Calculated properties

r2SCAN on HSE06 geometries run on 3C-SiC, Mo on the Si site (Mo_{Si}), 3C polytype, charge +1, spin 1/2, about D2d symmetry, nucleus: Si with 4 C at 1.88 to 1.89 Å, 5.34 Å from the atom with the most spin, mean of 8 alike finished: Voronoi spin population of the atom = 0.000 electrons
r2SCAN on HSE06 geometries run on monoclinic ZrO2 [P21/c], Ge on Zr's site next to Nb on Zr's site, charge -2, spin 1/2, about C1 symmetry, nucleus: Zr with 7 O at 2.05 to 2.28 Å, 3.42 Å from the atom with the most spin finished: Voronoi spin population of the atom = 0.011 electrons
DD-PBE0 on HSE06 geometries run on monoclinic HfO2 [P21/c, monoclinic], vacancy–Lu complex (v_{O}–Lu_{Hf}), charge 0, spin 1/2, on the O site with 3 Hf at a mean 2.08 Å, about C1 symmetry, nucleus: Hf with 6 O at 2.04 to 2.23 Å, 3.44 Å from the atom with the most spin finished: Voronoi spin population of the atom = 0.207 electrons
DD-PBE0 on HSE06 geometries run on diamond-cubic Ge [Fd-3m], Ga on Ge's site next to S on Ge's site, at the measured lattice, charge 0, spin 1/2, about C3v symmetry, nucleus: Ge with 4 Ge at 2.45 Å, 7.94 Å from the atom with the most spin, mean of 6 alike (remark: the cell is far too small for this state; sensitive to the k-mesh) finished: Voronoi spin population of the atom = 0.009 electrons
DD-PBE0 on HSE06 geometries run on GaP, vacancy–N complex (v_{P}–N_{P}), charge 0, spin 1/2, about C1 symmetry, nucleus: Ga with 3 P at 2.38 to 2.48 Å, 3.94 Å from the atom with the most spin (remark: this charge is never the stable one) finished: Voronoi spin population of the atom = 0.071 electrons
HSE06 run on AlN, Y–Y complex (Y_{Al}–Y_{Al}), charge -1, spin 1/2, about Cs symmetry, nucleus: Al with 4 N at 1.79 to 1.92 Å, 3.28 Å from the atom with the most spin finished: Voronoi spin population of the atom = 0.004 electrons, s-orbital spin population in the atom's PAW sphere = 0.001 electrons, PAW-sphere p spin population of the atom = 0.001 electrons, integrated d spin density inside the atomic PAW sphere = 0.001 electrons
DD-PBE0 on HSE06 geometries run on Si, Sn–Pt complex (Sn_{Si}–Pt_{Si}), charge +1, spin 1/2, about Cs symmetry, nucleus: Si with 3 Si at 2.34 to 2.36 Å and 1 Pt at 2.35 Å, with the most spin finished: Voronoi spin population of the atom = 0.189 electrons
PBEsol on HSE06 geometries run on HfZrO4 [Pc], C on O's site next to Si on Hf's site, polar orthorhombic phase, Hf and Zr in alternate (001) planes, charge +1, spin 1/2, on the O site with 2 Hf and 1 Zr at a mean 2.11 Å, about C1 symmetry, nucleus: Si with 3 O at 1.65 to 1.70 Å and 1 C at 1.85 Å, part of the defect, 1.85 Å from the atom with the most spin finished: Voronoi spin population of the atom = 0.031 electrons